DFT results

Formula, System, Functional, Remark, IR intensity per cell with the field normal to the surface [km/mol]
low-cristobalite SiO2(101) (single-silanol coverage: 4.9 nm⁻²), "band of the torsion of OH bonded to Si (mixed with the symmetric N-C stretch of CH3 bonded to N; rock of CH3 bonded to N; one mode per cell) at the reacting site after the step O-H* + SiMe2(NMe2)2 → O-SiMe(NMe2)2* + CH4, simulation cell of 1.6 nm²", r2SCAN+rVV10, not checked against measurements; the product may have lower forms, 0.0